When a PKA on the Si sublattice of silicon (Fd-3m) (PKA bonded to 4 Si, 144-atom supercell, T = 0 K, recoil about 3° off [100] and 52° from the direction to a bonded neighbor, impact parameter 1.9 Å with the Si atom 1.4 Å ahead, single trajectory at a PKA energy of 17.2 eV) is calculated with r2SCAN molecular dynamics (remark: from the last frame, without relaxing), the number of silicon vacancies remaining is 1, the number of displaced atoms remaining (interstitial, off-site or antisite) is 2, the like-atom replacement count is 1 and the final PKA displacement is 5.3 Å.